Simulation summary

Formula  Symmetry  System  Method  Remark  Work function φ [eV]
AlC2MgV4  P-6m2  (11-20) slab, 7.3 Å film  EV93  -  3.26
Cu2Ga4NiSr  R-3m  (10-10) slab, 5.9 Å film  AM05  -  3.69
Ag2LaZn2  -  thin (100)-oriented layer, about 8 Å thick (on the ordered crystal's own axes), with Au for the outermost Ag  HISS  -  3.58
InNi2U2  P4/mbm  (100) slab, 11.2 Å film  LDA  doubtful  3.63
La3NiSn  P6_3/mmc  (10-10) slab, 19.2 Å film  PBEsol  -  3.06
PdAuIn2  -  (110) film, about 12 Å thick, with Cu for the outermost In  HISS  doubtful  4.68
TiPt2Al  P4/mmm  (110) surface, 4.0 Å film  HSE06  -  4.47
CaCu3  R-3m  (11-20) slab, 6.2 Å film  r2SCAN  -  3.92
AlNbTiW  P4mm  (110) slab, 6.9 Å film  PBEsol  -  4.71
AlIn2Ir2NiTi3  Amm2  (010) slab, 12.6 Å film  r2SCAN  -  4.39
SrCa2Ga2  I4/mmm  (100) surface, 14.5 Å film  HSE06  -  2.74
AgPd3Ti2  P4/mmm  (101) slab, 11.0 Å film  mBEEF  -  4.18
N3Ti4  I4/mmm  (100) slab, 8.4 Å film  HSE06  -  2.73
Cd4S3Se  C2/m  (010) slab, 9.6 Å film  LDA  -  5.24
HfRh3Zr2  Immm  (001) slab, 14.9 Å film  HSE06  -  4.01
Zr2Co2Al  P4/mbm  (100) surface, 13.7 Å film  HSE06  -  3.48